## D022 Al₃Nb, -1% uniaxial strain along [100]
HSE06 results
lowest zone-centre optic mode frequency (negative when imaginary): 178.7 1/cm

## Fe2CoGe (P4/mmm), -0.5% biaxial strain in the (100) plane
PBEsol results
atomic volume: 11.3 Å3/atom

## ZnSnS₂ (R3̄m, no. 166)
N12 results
DOS near E_F (about ±0.2 eV): 0.061 states/eV per atom

## BiSb₃Si₂O₁₀ (P1, no. 1)
PBEsol results
heat of formation: -1.88 eV atom⁻¹

## Zn₂AuErY₂ (P3̄m1, no. 164)
PBEsol results
net spin moment: 0.40 μB per atom

## ReMo₂W (P4/mmm, no. 123)
PET-OMAD-S (machine-learned potential) results
elastic stiffness constant C44: 110.0 GPa
polycrystalline Poisson's ratio ν (Hill average): 0.340
speed of sound (longitudinal, polycrystalline): 5.336 km/s
polycrystalline transverse sound velocity: 2.630 km/s
Debye temperature (elastic): 354.5 K

## Ti₂Nb₂GeSi (P4mm, no. 99)
MACE-MPA-0 (machine-learned potential) results
atomic volume: 15.9 Å3/atom

## InCuSSe (I2₁2₁2₁, no. 24), -0.75% uniaxial strain along [001]
CHGNet 0.3.0 (machine-learned potential) results
lowest zone-centre optic mode frequency (negative when imaginary): 38.88 1/cm